Computed values

[r²SCAN+rVV10] MnSi2Bi (space group Cmcm): theoretical density = 7.44 g/cm3, E_hull (compound itself excluded from the hull) = 397 meV per atom, cohesive energy Ec = 3.72 eV atom⁻¹, Fermi-level density of states = 0.39 per eV per atom
[r²SCAN+rVV10] ZrNbMoS5 (space group Cmcm): theoretical density = 4.82 g/cm3, E_hull (compound itself excluded from the hull) = 34 meV per atom, cohesive energy Ec = 5.63 eV atom⁻¹, Fermi-level density of states = 0.03 per eV per atom
[DFT-r2SCAN] Mn6Fe (space group I4/mmm): theoretical density = 6.53 g/cm3, E_hull (compound itself excluded from the hull) = 28 meV per atom, cohesive energy Ec = 3.41 eV atom⁻¹, Fermi-level density of states = 0.70 per eV per atom
[DFT-r2SCAN] Hf2Co3IrIn2 (space group Pn-3m): theoretical density = 12.49 g/cm3, E_hull (compound itself excluded from the hull) = 7 meV per atom, cohesive energy Ec = 5.27 eV atom⁻¹, Fermi-level density of states = 0.29 per eV per atom
[DFT-r2SCAN] YPdRuO5 (space group Pbam): theoretical density = 6.58 g/cm3, E_hull (compound itself excluded from the hull) = 58 meV per atom, cohesive energy Ec = 5.41 eV atom⁻¹, Fermi-level density of states = 0.11 per eV per atom
[DFT-r2SCAN] Mg3Sc2N4 (space group P-3m1): theoretical density = 3.38 g/cm3, cohesive energy Ec = 4.80 eV atom⁻¹
[DFT-r2SCAN] Sr2YAlO5 (space group P2_1/m): theoretical density = 4.67 g/cm3, E_hull (compound itself excluded from the hull) = 57 meV per atom, cohesive energy Ec = 6.16 eV atom⁻¹
[DFT-r2SCAN] MnPtGa4 (space group R-3m): theoretical density = 8.46 g/cm3, cohesive energy Ec = 3.68 eV atom⁻¹, Fermi-level density of states = 0.355 per eV per atom
[r²SCAN+rVV10] NbP2Se7 (space group C2/m): theoretical density = 4.66 g/cm3, E_hull (compound itself excluded from the hull) = -5 meV per atom, cohesive energy Ec = 3.64 eV atom⁻¹
[DFT-r2SCAN] LaAlO3 (space group P-1): theoretical density = 4.68 g/cm3, E_hull (compound itself excluded from the hull) = 107 meV per atom, cohesive energy Ec = 6.72 eV atom⁻¹; vs measured: LaAlO3 (pseudocubic perovskite, R-3c): density = 6.51 g/cm³ (single crystal, 298 K)
[r²SCAN+rVV10] ZnBe2Te3 (space group Cc): theoretical density = 5.34 g/cm3, E_hull (compound itself excluded from the hull) = 9 meV per atom, cohesive energy Ec = 3.30 eV atom⁻¹
[DFT-r2SCAN] SrLa2ZnO5 (space group Pbcm): theoretical density = 6.59 g/cm3, cohesive energy Ec = 5.80 eV atom⁻¹
[r²SCAN+rVV10] Be3Bi2P4 (space group C2/c): theoretical density = 5.28 g/cm3, E_hull (compound itself excluded from the hull) = 69 meV per atom, cohesive energy Ec = 3.66 eV atom⁻¹, Fermi-level density of states = 0.04 per eV per atom
[rev-vdW-DF2] CuSn2As2 (space group R-3m): theoretical density = 6.55 g/cm3, E_hull (compound itself excluded from the hull) = 105 meV per atom, Fermi-level density of states = 0.40 per eV per atom
[DFT-r2SCAN] SrNb (space group P-3m1): theoretical density = 3.80 g/cm3, E_hull (compound itself excluded from the hull) = 38 meV per atom, cohesive energy Ec = 4.08 eV atom⁻¹, Fermi-level density of states = 0.97 per eV per atom
[DFT-r2SCAN] Sc3O4 (space group I4/mmm): theoretical density = 4.05 g/cm3, cohesive energy Ec = 6.87 eV atom⁻¹, Fermi-level density of states = 0.214 per eV per atom